First-principles data

- α-cristobalite SiO2(101) with 4.9 single silanols per nm², O atom (in C7H12HfNO2; bonded to O and Hf) of the adsorbed product of the step O-Hf(C5H5)(NMe2)2* + H2O2 → O-Hf(C5H5)(NMe2)(OOH)* + HNMe2 (earlier: HfCp(NMe2)3 binds at O-H and loses NMe2 as HNMe2), coverage 0.61 per nm²: r2SCAN ΔSCF on r2SCAN+rVV10 geometries (remark: not checked against measurements; the product may have lower forms) initial-state part of the O 1s shift (relative to O bonded to H and O in gaseous H2O2) -0.38 eV
- SiO2/strained-Si0.75Ge0.25(110) (in-plane lattice constant of Si), O atom (bonded to 2 Si at 1.61 Å with an angle of 142°; 4.1 Å from the defect's centre; 3.6 Å into the amorphous SiO2 from the interface) at a Si dangling bond (backed by three O) (charge 0; spin moment 1 μB; 4.3 Å into the amorphous SiO2 from the interface) in a stack: PBEsol ΔSCF on HSE06 geometries (remark: atoms' shifts narrowly missed their lab check; one small model of the interface) O 1s core-level shift in the initial-state approximation, with respect to the same atom in the absence of the defect 0.00 eV, O 1s ΔBE, final-state part (with defect minus without, same atom) 0.00 eV
- SiO2 on Si(001) (model 2), O atom (bonded to 2 Si at 1.61 to 1.62 Å with an angle of 159°; 3.5 Å from the defect's centre; 0.2 Å into the Si from the interface) at a Si dangling bond (backed by three O) (charge 0; spin moment 1 μB; 2.6 Å into the amorphous SiO2 from the interface) in a stack: PBEsol ΔSCF on HSE06 geometries (remark: atoms' shifts narrowly missed their lab check; one small model of the interface) O 1s core-level shift in the initial-state approximation, with respect to the same atom in the absence of the defect 0.01 eV, O 1s ΔBE, final-state part (with defect minus without, same atom) 0.00 eV
- HfO2/SiO2 on Si(001) (model 2), O atom (bonded to 2 Si at 1.63 to 1.67 Å with an angle of 130°; 3.3 Å from the defect's centre; 1.1 Å into the amorphous SiO2 from the Si/SiO2 interface at the channel's lower face) at a Si dangling bond (backed by three Si) (charge 0; spin moment 1 μB; 0.6 Å into the Si from the Si/SiO2 interface at the channel's lower face) in a stack: PBEsol ΔSCF on HSE06 geometries (remark: atoms' shifts narrowly missed their lab check; one small model of the interface) O 1s core-level shift in the initial-state approximation, with respect to the same atom in the absence of the defect -0.01 eV, O 1s ΔBE, final-state part (with defect minus without, same atom) -0.04 eV
- bare α-Al2O3(0001), surface O atom (bonded to 2 Al, and to W of the adsorbate; 0.3 Å above the adsorbate-free surface's top heavy atom) beside reacted WF6 (split into F4W (on Al and O) and 2 × F (on Al)), coverage 0.73 per nm²: r2SCAN ΔSCF on r2SCAN+rVV10 geometries (remark: its lab check passed, but had no case like this; other products may be lower) O 1s core-level shift excluding final-state screening, relative to the same line of the substrate 2.43 eV
- fluorinated hexagonal La2O3(0001), with 15.0 F per nm², surface O atom (bonded to 3 La; 2.8 Å below the surface's top heavy atom; one of 2 alike): r2SCAN ΔSCF on r2SCAN+rVV10 geometries (remark: its lab check passed, but had no case like this; one of several forms of this termination; the surface is metastable, as it has a lower form; the substrate's O line converged slowly) O 1s core-level shift excluding final-state screening, relative to the same line of the substrate -0.46 eV
- hydroxylated m-HfO2(-111) slab with 2.3 singly coordinated and 2.3 bridge-bonded OH groups per nm² of surface, O atom (in C9H17HfN2O3; bonded to O and C) of the adsorbed product of the step O-Hf(C5H5)(NMe2)2* + O3 → O-Hf(C5H5)(NMe2)(NMeCH2-OOOH)* (earlier: HfCp(NMe2)3 binds at O-H and loses NMe2 as HNMe2), at a coverage of 0.76/nm²: r2SCAN ΔSCF on r2SCAN+rVV10 geometries (remark: its lab check passed, but had no case like this; the product may have lower forms) O 1s core-level shift excluding final-state screening, relative to the same line of the substrate 2.65 eV